Simulation summary

the aqueous cleavage of the Si-O bond of SiF2-O in the ring SiF2O(SiH2O)3 (a cluster model of SiO2) by H3PO4, 3 further explicit waters, etchant at 1 mol/L, associative path by ωB97M-V/SMD//B3LYP-D4 (remark: this method missed its lab check; a structure keeps a stray imaginary mode) -> Gibbs energy of the second transition state relative to the separated reactants (H transfer, 25 °C) 56.7 kJ/mol
the aqueous cleavage of the Si-Br bond of Si(SiH3)3-Br (a cluster model of silicon after a halogen's etch) by HF2⁻, 6 further explicit waters, etchant at 1 mol/L, associative path by LC-ωPBE-D3(BJ)/SMD//B3LYP-D4 (remark: this method missed its lab check; no saddle was found, so a constrained structure stands in for it) -> Gibbs energy of the second transition state relative to the separated reactants (Si-Br breaks, 25 °C) -6.7 kJ/mol
Si(CH$_2$OH)(OH)$_2$-OSiH$_3$ + HF + H$_3$O⁺ Si-O bond-cleavage step in water, on a cluster model of a low-κ film or silane monolayer, 1 M pre-complexed etchant, +3 explicit H2O, associative route by ωB97M-V/SMD//B3LYP-D4 (remark: this method missed its lab check; in ωB97M-V/SMD it lies below a neighboring minimum, so is no barrier from that side) -> Gibbs energy of the second transition state relative to the separated reactants (H transfer, 25 °C) 37.2 kJ/mol, Gibbs energy of the third transition state relative to the separated reactants (Si-O breaks, 25 °C) 22.9 kJ/mol
the aqueous cleavage of the Si-O bond of Si(OH)F2-OSiH3 (a cluster model of SiO2) by OH⁻, 4 further explicit waters, etchant at 1 mol/L, associative path by ωB97M-V/SMD//B3LYP-D4 (remark: this method missed its lab check; in ωB97M-V/SMD it lies below a neighboring minimum, so is no barrier from that side) -> Gibbs energy of the second transition state relative to the separated reactants (2 H transfers, 25 °C) 9.6 kJ/mol
hydrolysis of the Si–N bond in the SiCN cluster model SiF$_3$-NHCH$_3$ by H2O in aqueous solution, associative reaction in pure water with 3 more waters included explicitly by ωB97M-V/SMD//B3LYP-D4 (remark: this method missed its lab check; a structure keeps a stray imaginary mode) -> Gibbs energy of the second transition state relative to the separated reactants (H transfer, 25 °C) 18.5 kJ/mol
cleavage of the Si-H bond in SiH$_2$(OH)-H by aqueous F⁻, with 3 extra explicit water molecules and 1 M etchant, via an associative route by DLPNO-CCSD(T)/CBS//B3LYP-D4 plus ωB97M-V/SMD solvation (remark: this method missed its lab check; no saddle was found, so a constrained structure stands in for it; in ωB97M-V/SMD it lies below a neighboring minimum, so is no barrier from that side) -> Gibbs energy of the second transition state relative to the separated reactants (Si-H breaks, 25 °C) 87.0 kJ/mol
oxidation of the Si–Si bond in the silicon cluster model Si(OH)$_3$–SiH(SiH$_3$)$_2$ by aqueous peracetic acid, reactants plus 3 explicit H2O, etchant conc. 1 M, multistep oxidative route by ωB97M-V/C-PCM//B3LYP-D4 (remark: this method missed its lab check; in ωB97M-V/SMD it lies below a neighboring minimum, so is no barrier from that side) -> Gibbs energy of the second transition state relative to the separated reactants (H transfer, 25 °C) 53.3 kJ/mol
the aqueous cleavage of the Si-H bond of Si(SiH3)2(OH)-H (a cluster model of silicon) by OH⁻ with N(CH3)4⁺, 3 further explicit waters, etchant at 1 mol/L, its parts already together, associative path by PBE0-D3(BJ)/SMD//B3LYP-D4 (remark: this method missed its lab check; no saddle was found, so a constrained structure stands in for it) -> Gibbs energy of the second transition state relative to the separated reactants (Si-H breaks, 25 °C) 41.1 kJ/mol
Si-O bond rupture in the Si(CF$_3$)(OH)$_2$-OSiH$_3$ model cluster by water in aqueous solution, representing a low-k film or a silane monolayer, associative reaction in pure water with 3 more waters included explicitly by PBE0-D3(BJ)/SMD//B3LYP-D4 (remark: this method missed its lab check; in ωB97M-V/SMD it lies below a neighboring minimum, so is no barrier from that side) -> Gibbs energy of the second transition state relative to the separated reactants (H transfer, 25 °C) 33.8 kJ/mol, Gibbs energy of the third transition state relative to the separated reactants (H transfer, 25 °C) 36.7 kJ/mol
Si–Ge bond cleavage in SiH$_2$(GeH$_3$)-GeH$_3$ (a cluster model of SiGe) by F⁻ in aqueous solution, with 4 extra explicit water molecules and 1 M etchant, via an associative route by PBE0-D3(BJ)/SMD//B3LYP-D4 (remark: this method missed its lab check; no saddle was found, so a constrained structure stands in for it) -> Gibbs energy of the second transition state relative to the separated reactants (Si-Ge breaks, 25 °C) 77.5 kJ/mol, Gibbs energy of the third transition state relative to the separated reactants (Si-O forms, 25 °C) 79.4 kJ/mol
Si–N bond cleavage by aqueous OH⁻ in the silicon nitride cluster model Si(NH$_2$)$_3$-NH$_2$, A-type (associative) path, +1 explicit H2O, 1 M etchant by ωB97M-V/C-PCM//B3LYP-D4 (remark: this method missed its lab check; in ωB97M-V/SMD it lies below a neighboring minimum, so is no barrier from that side; with so few waters the separated reactants lie too high, so the etchant seems too reactive) -> Gibbs energy of the second transition state relative to the separated reactants (H transfer, 25 °C) 26.5 kJ/mol
wet chemical oxidation of the Ga-N bond in GaN (cluster model GaCl$_2$(H$_2$O)-NH$_2$) by aqueous Br$_2$, reactants plus 3 explicit H2O, etchant conc. 1 M, multistep oxidative route by ωB97M-V/C-PCM//B3LYP-D4 (remark: this method missed its lab check; the vibrations don't confirm a saddle; includes the metal's uptake of water; the metal may hold too few waters) -> Gibbs energy of the second transition state relative to the separated reactants (Br-Br breaks, 25 °C) 48.3 kJ/mol, Gibbs energy of the fourth transition state relative to the separated reactants (Ga-N breaks, 25 °C) 32.9 kJ/mol
hydrolysis of the Ge–S bond in the GeS$_2$ cluster model GeH$_2$(OH)-SGeH$_3$ by H2O in aqueous solution, associative reaction in pure water with 3 more waters included explicitly by r2SCAN-D4/SMD//B3LYP-D4 (remark: this method missed its lab check; no saddle was found, so a constrained structure stands in for it) -> Gibbs energy of the second transition state relative to the separated reactants (Ge-S breaks, 25 °C) 77.3 kJ/mol
Ge–Ge bond breaking in Ge(OGeH$_3$)$_3$–GeH$_3$ by HF$_2$⁻ in aqueous medium, a molecular model of germanium covered by its native oxide, with 3 extra explicit water molecules and 1 M etchant, via an associative route by LC-ωPBE-D3(BJ)/SMD//B3LYP-D4 (remark: this method missed its lab check; no saddle was found, so a constrained structure stands in for it) -> Gibbs energy of the second transition state relative to the separated reactants (Ge-Ge breaks, 25 °C) 160.5 kJ/mol
hydrolysis of the Si–O bond in the SiO$_2$ cluster model Si(OSiH$_3$)(OH)$_2$-OSiH$_3$ by H2O in aqueous solution, associative reaction in pure water with 2 more waters included explicitly by DLPNO-CCSD(T)/CBS//B3LYP-D4 plus ωB97M-V/SMD solvation (remark: this method missed its lab check; in ωB97M-V/SMD it lies below a neighboring minimum, so is no barrier from that side) -> Gibbs energy of the second transition state relative to the separated reactants (H transfer, 25 °C) 100.4 kJ/mol, Gibbs energy of the third transition state relative to the separated reactants (Si-O breaks and 2 H transfers, 25 °C) 102.6 kJ/mol
Ti–N bond cleavage in TiF$_3$-NHTi(OH)$_3$ (a cluster model of the oxidized titanium nitride surface) by F⁻ in aqueous solution, 3 additional explicit H₂O, etchant at 1 mol L⁻¹, path starting with binding of the new group at the metal center by ωB97M-V/C-PCM//B3LYP-D4 (remark: this method missed its lab check; no saddle was found, so a constrained structure stands in for it; includes the metal's uptake of water; the metal may hold too few waters; forms with a further bridge, which can be much lower, were left out) -> Gibbs energy of the second transition state relative to the separated reactants (Ti-N breaks, 25 °C) -87.4 kJ/mol
Si-H bond breaking by aqueous HF$_2$⁻ etchant on silicon (Si(SiH$_3$)$_3$-H cluster model), A-type (associative) path, +1 explicit H2O, 1 M etchant by DLPNO-CCSD(T)/CBS//B3LYP-D4 plus ωB97M-V/SMD solvation (remark: this method missed its lab check; no saddle was found, so a constrained structure stands in for it; with so few waters the separated reactants lie too high, so the etchant seems too reactive) -> Gibbs energy of the second transition state relative to the separated reactants (Si-H breaks and H transfer, 25 °C) 102.3 kJ/mol
Si–H bond oxidation in SiH$_2$(OH)-H by aqueous peracetic acid (PAA), reactants plus 3 explicit H2O, etchant conc. 1 M, multistep oxidative route by DLPNO-CCSD(T)/CBS//B3LYP-D4 plus ωB97M-V/SMD solvation (remark: this method missed its lab check; in ωB97M-V/SMD it lies below a neighboring minimum, so is no barrier from that side) -> Gibbs energy of the second transition state relative to the separated reactants (2 H transfers, 25 °C) 75.4 kJ/mol
the aqueous cleavage of the Si-Ge bond of Si(OH)2-Ge on an edge of a ten-atom cage cut from silicon and capped with H, as on a (100) face, with Si elsewhere (a cluster model of SiGe) by HF, 3 further explicit waters, etchant at 1 mol/L, associative path by ωB97M-V/C-PCM//B3LYP-D4 (remark: this method missed its lab check; in ωB97M-V/SMD it lies below a neighboring minimum, so is no barrier from that side) -> Gibbs energy of the second transition state relative to the separated reactants (Si-Ge breaks, 25 °C) 50.1 kJ/mol
the aqueous cleavage of the Sn-O bond of Sn(OH)3-OSn(OH)3 (a cluster model of SnO2) by H2PO4⁻, 3 further explicit waters, etchant at 1 mol/L, a path on which the metal first binds the new group by ωB97M-V/C-PCM//B3LYP-D4 (remark: this method missed its lab check; no saddle was found, so a constrained structure stands in for it; includes the metal's uptake of water; the metal may hold too few waters; forms with a further bridge, which can be much lower, were left out) -> Gibbs energy of the second transition state relative to the separated reactants (Sn-O breaks, 25 °C) -99.0 kJ/mol
aqueous cleavage of the Si-O bond of Si(OSiH3)2(O⁻)-OSiH3 (a cluster model of SiO2 in an alkali) by F⁻, with 3 extra explicit water molecules and 1 M etchant, via an associative route by ωB97M-V/C-PCM//B3LYP-D4 (remark: this method missed its lab check; a structure keeps a stray imaginary mode; continuum solvation is poor at so high a charge) -> Gibbs energy of the second transition state relative to the separated reactants (Si-O forms and Si-O breaks, 25 °C) 67.2 kJ/mol
the aqueous cleavage of the Si-N bond of SiF3-N(SiH3)2 (a cluster model of silicon nitride) by F⁻, no further explicit waters, etchant at 1 mol/L, associative path by ωB97M-V/C-PCM//B3LYP-D4 (remark: this method missed its lab check; no saddle was found, so a constrained structure stands in for it; in ωB97M-V/SMD it lies below a neighboring minimum, so is no barrier from that side; with so few waters the separated reactants lie too high, so the etchant seems too reactive) -> Gibbs energy of the second transition state relative to the separated reactants (Si-N breaks, 25 °C) 45.5 kJ/mol
the aqueous cleavage of the Ge-Ge bond of Ge(GeH3)(OH)2-GeH3 (a cluster model of germanium) by HF2⁻, no further explicit waters, etchant at 1 mol/L, associative path by LC-ωPBE-D3(BJ)/SMD//B3LYP-D4 (remark: this method missed its lab check; the vibrations don't confirm a saddle; with so few waters the separated reactants lie too high, so the etchant seems too reactive) -> Gibbs energy of the second transition state relative to the separated reactants (Ge-Ge breaks, 25 °C) 120.6 kJ/mol
Si–Si bond cleavage in the silicon cluster model SiH(SiH$_3$)(OH)-SiH$_3$ by HF and H$_3$O⁺ in aqueous solution, 1 M pre-complexed etchant, +3 explicit H2O, associative route by DLPNO-CCSD(T)/CBS//B3LYP-D4 plus ωB97M-V/SMD solvation (remark: this method missed its lab check; in ωB97M-V/SMD it lies below a neighboring minimum, so is no barrier from that side) -> Gibbs energy of the second transition state relative to the separated reactants (H transfer, 25 °C) 66.6 kJ/mol
reaction of HF with the titanium silicate model compound TiF$_3$-OSi(OH)$_3$ to break the Ti–O bond under aqueous conditions, 3 additional explicit H₂O, etchant at 1 mol L⁻¹, path starting with binding of the new group at the metal center by ωB97M-V/C-PCM//B3LYP-D4 (remark: this method missed its lab check; in ωB97M-V/SMD it lies below a neighboring minimum, so is no barrier from that side; includes the metal's uptake of water; the metal may hold too few waters; forms with a further bridge, which can be much lower, were left out) -> Gibbs energy of the second transition state relative to the separated reactants (H transfer, 25 °C) -48.1 kJ/mol
SiF$_3$-N(SiH$_3$)$_2$ + CH3COOH in aqueous solution, Si-N bond cleavage (silicon nitride cluster model), with 3 extra explicit water molecules and 1 M etchant, via an associative route by ωB97M-V/SMD//B3LYP-D4 (remark: this method missed its lab check; in ωB97M-V/SMD it lies below a neighboring minimum, so is no barrier from that side) -> Gibbs energy of the second transition state relative to the separated reactants (H transfer, 25 °C) 9.0 kJ/mol
HF$_2$⁻-mediated Si–Si scission of Si(SiH$_3$)(SnH$_3$)(OH)-SiH$_3$ (a cluster representing SiGeSn) in aqueous medium, with 3 extra explicit water molecules and 1 M etchant, via an associative route by r2SCAN-D4/SMD//B3LYP-D4 (remark: this method missed its lab check; no saddle was found, so a constrained structure stands in for it) -> Gibbs energy of the second transition state relative to the separated reactants (Si-Si breaks, 25 °C) 70.3 kJ/mol
aqueous cleavage of the Ge-O bond of GeH2(GeH3)-OH (a cluster model of germanium) by F⁻, with 3 extra explicit water molecules and 1 M etchant, via an associative route by LC-ωPBE-D3(BJ)/SMD//B3LYP-D4 (remark: this method missed its lab check; no saddle was found, so a constrained structure stands in for it; in ωB97M-V/SMD it lies below a neighboring minimum, so is no barrier from that side) -> Gibbs energy of the second transition state relative to the separated reactants (Ge-O breaks, 25 °C) 83.4 kJ/mol
Si–O bond cleavage in SiF$_3$-OSiH$_3$ (a cluster model of SiO$_2$) by F⁻ in aqueous solution, no additional explicit H2O molecules, 1 mol/L etchant, associative route by DLPNO-CCSD(T)/CBS//B3LYP-D4 plus ωB97M-V/SMD solvation (remark: this method missed its lab check; no saddle was found, so a constrained structure stands in for it; with so few waters the separated reactants lie too high, so the etchant seems too reactive) -> Gibbs energy of the second transition state relative to the separated reactants (Si-O breaks, 25 °C) 27.9 kJ/mol
Sn–O bond cleavage in Sn(OH)F$_2$-OSn(OH)$_3$ (a cluster model of SnO$_2$) by H$_3$PO$_4$ in aqueous solution, 3 additional explicit H₂O, etchant at 1 mol L⁻¹, path starting with binding of the new group at the metal center by PBE0-D3(BJ)/SMD//B3LYP-D4 (remark: this method missed its lab check; no saddle was found, so a constrained structure stands in for it; includes the metal's uptake of water; the metal may hold too few waters; forms with a further bridge, which can be much lower, were left out) -> Gibbs energy of the second transition state relative to the separated reactants (Sn-O breaks, 25 °C) -92.1 kJ/mol
the aqueous cleavage of the Zr-O bond of Zr(OH)3-OZr(OH)3 (a cluster model of ZrO2) by H2PO4⁻, 3 further explicit waters, etchant at 1 mol/L, a path on which the metal first binds the new group by PBE0-D3(BJ)/SMD//B3LYP-D4 (remark: this method missed its lab check; in ωB97M-V/SMD it lies below a neighboring minimum, so is no barrier from that side; includes the metal's uptake of water; the metal may hold too few waters; forms with a further bridge, which can be much lower, were left out) -> Gibbs energy of the second transition state relative to the separated reactants (H transfer, 25 °C) -73.8 kJ/mol
water attack facilitated by NH$_3$(aq) on the SiN_x model cluster Si(NHSiH$_3$)(NH$_2$)$_2$-NHSiH$_3$ with rupture of the Si–N bond, with 3 extra explicit water molecules and 1 M etchant, via an associative route by ωB97M-V/SMD//B3LYP-D4 (remark: this method missed its lab check; in ωB97M-V/SMD it lies below a neighboring minimum, so is no barrier from that side) -> Gibbs energy of the second transition state relative to the separated reactants (2 H transfers, 25 °C) 64.1 kJ/mol, Gibbs energy of the fourth transition state relative to the separated reactants (Si-N breaks, 25 °C) 35.0 kJ/mol